First-principles data

ScZr2Si in I-4m2 / vdW-DF / density of states within about 0.2 eV of the Fermi level 0.950 states/eV per atom / mean Fermi velocity 2.680 10⁵ m/s
LaN (lanthanum mononitride) in P63/mmc / WC / density of states within about 0.2 eV of the Fermi level 0.099 states/eV per atom
TiFe2Co2Au in Imm2 / rev-vdW-DF2 (remark: doubtful) / density of states within about 0.2 eV of the Fermi level 0.804 states/eV per atom / spin polarisation near the Fermi level -42.40 % / largest spin moment on one atom 2.264 μB
Cu2GeS3 (copper germanium sulphide) in Imm2, under uniaxial strain of -2.25% in the [010] direction, other dimensions fixed / DFT (r2SCAN) / density of states within about 0.2 eV of the Fermi level 0.068 states/eV per atom / energy relative to the unstrained cell 4.417 meV/atom / uniaxial stress, positive in tension -3.452 GPa
Ti2NAs in R3m / r2SCAN+SOC / density of states within about 0.2 eV of the Fermi level 0.185 states/eV per atom / mean Fermi velocity 3.886 10⁵ m/s
Ir3Pd3Ge2Si in Amm2 / DFT-PBEsol / density of states within about 0.2 eV of the Fermi level 0.477 states/eV per atom
Ta2MoB4 in Immm / DFT (r2SCAN) / density of states within about 0.2 eV of the Fermi level 0.326 states/eV per atom
InCu2Sn4 in R-3m / hybrid DFT (HSE06) / density of states within about 0.2 eV of the Fermi level 0.336 states/eV per atom
NbIr3 in Pm-3m, +0.75% biaxial strain parallel to (001) / DFT (r2SCAN) / density of states within about 0.2 eV of the Fermi level 0.352 states/eV per atom / mean Fermi velocity 6.489 10⁵ m/s / energy relative to the unstrained cell 3.137 meV/atom / mean in-plane stress, positive in tension 4.428 GPa
YLuZr in P3m1 / DFT (r2SCAN) / density of states within about 0.2 eV of the Fermi level 1.347 states/eV per atom / mean Fermi velocity 2.517 10⁵ m/s / Drude plasma energy (mean over directions) 3.301 eV / Drude plasma energy (in the basal plane) 3.623 eV / Drude plasma energy (along c) 2.538 eV / resistivity times mean free path, ρλ (mean over directions) 13.98 10⁻¹⁶ Ω m²
Mg2Pd3Sb in P-3m1, +1.2% biaxial strain parallel to (0001) / r2SCAN+SOC / density of states within about 0.2 eV of the Fermi level 0.333 states/eV per atom / mean in-plane stress, positive in tension 2.481 GPa
CaZn3Al in I4mm, in the SrZn3Al lattice / DFT (LDA) / density of states within about 0.2 eV of the Fermi level 0.449 states/eV per atom
CsCo2P2 in I4/mmm, +0.8% axial strain in the [001] direction / DFT (r2SCAN) / density of states within about 0.2 eV of the Fermi level 0.433 states/eV per atom / energy relative to the unstrained cell 0.276 meV/atom / uniaxial stress, positive in tension 0.620 GPa
CdAg in P4/nmm / DFT (LDA) / density of states within about 0.2 eV of the Fermi level 0.246 states/eV per atom / mean Fermi velocity 12.93 10⁵ m/s
Hf2WAg in P4/mmm / WC / density of states within about 0.2 eV of the Fermi level 0.803 states/eV per atom / mean Fermi velocity 4.135 10⁵ m/s
CrB-type YGe, +0.8% biaxial strain parallel to (001) / rSCAN / density of states within about 0.2 eV of the Fermi level 0.451 states/eV per atom / mean Fermi velocity 5.014 10⁵ m/s / energy relative to the unstrained cell 1.648 meV/atom / mean in-plane stress, positive in tension 1.422 GPa
TiSnTaSe6 in P3m1 / r2SCAN+rVV10 / density of states within about 0.2 eV of the Fermi level 0.328 states/eV per atom
HfV2S3Se3 in P3m1 / rev-vdW-DF2 / density of states within about 0.2 eV of the Fermi level 0.450 states/eV per atom / spin polarisation near the Fermi level 69.84 % / largest spin moment on one atom 1.131 μB
MgScCu4 in F-43m, -2% axial strain in the [111] direction / hybrid DFT (HSE06) / density of states within about 0.2 eV of the Fermi level 0.422 states/eV per atom / energy relative to the unstrained cell 3.012 meV/atom / uniaxial stress, positive in tension -3.292 GPa
TaNb3Se2 in P4mm, -1.5% biaxial strain parallel to (001) / HSE06+D3(BJ) / density of states within about 0.2 eV of the Fermi level 0.337 states/eV per atom / energy relative to the unstrained cell 10.90 meV/atom / mean in-plane stress, positive in tension -7.017 GPa
Ag2Si in R-3m / r2SCAN+rVV10 / density of states within about 0.2 eV of the Fermi level 0.225 states/eV per atom
Ti5Ir in Cmmm / DFT (r2SCAN) / density of states within about 0.2 eV of the Fermi level 1.230 states/eV per atom / Drude plasma energy (mean over directions) 3.588 eV / resistivity times mean free path, ρλ (mean over directions) 10.42 10⁻¹⁶ Ω m²
LaRh3Ga2 in P6/mmm / mBEEF (remark: doubtful) / density of states within about 0.2 eV of the Fermi level 0.574 states/eV per atom
SnSbSe in Pmn21 / DFT-PBEsol / density of states within about 0.2 eV of the Fermi level 0.424 states/eV per atom / shear modulus (Hill average) 10.67 GPa / Young's modulus (Hill average) 29.60 GPa / Drude plasma energy (mean over directions) 3.439 eV / resistivity times mean free path, ρλ (mean over directions) 24.47 10⁻¹⁶ Ω m² / Poisson's ratio (Hill average) 0.387
IrLiIn2 in Fm-3m, in the IrRhIn2 lattice / TPSS / density of states within about 0.2 eV of the Fermi level 0.357 states/eV per atom / mean Fermi velocity 9.140 10⁵ m/s
ZrNbSiC in P-6m2 / DFT (r2SCAN) / density of states within about 0.2 eV of the Fermi level 0.460 states/eV per atom
W2Nb in Cmcm, -1.2% biaxial strain in the (100) plane / DFT (r2SCAN) / density of states within about 0.2 eV of the Fermi level 0.391 states/eV per atom / energy relative to the unstrained cell 7.711 meV/atom / mean in-plane stress, positive in tension -6.307 GPa
Ga2TeSe in R-3m, +1.5% shear strain between [11-20] and [1-100] / DFT (LDA) / density of states within about 0.2 eV of the Fermi level 0.401 states/eV per atom / mean Fermi velocity 9.552 10⁵ m/s
Os3As2 in P-3m1 / rev-vdW-DF2 / density of states within about 0.2 eV of the Fermi level 0.740 states/eV per atom
HfGeS2 in R-3m, in the HfSnS2 lattice / HISS / density of states within about 0.2 eV of the Fermi level 0.388 states/eV per atom / mean Fermi velocity 7.330 10⁵ m/s
TiPt2Ni in I4/mmm / DFT (r2SCAN) / density of states within about 0.2 eV of the Fermi level 0.630 states/eV per atom / mean Fermi velocity 3.217 10⁵ m/s / Drude plasma energy (mean over directions) 4.061 eV / Drude plasma energy (in the basal plane) 3.765 eV / Drude plasma energy (along c) 4.597 eV / resistivity times mean free path, ρλ (mean over directions) 13.78 10⁻¹⁶ Ω m²
Y2NS in P63/mmc, in the Sc2NS lattice / DFT (r2SCAN) / density of states within about 0.2 eV of the Fermi level 0.289 states/eV per atom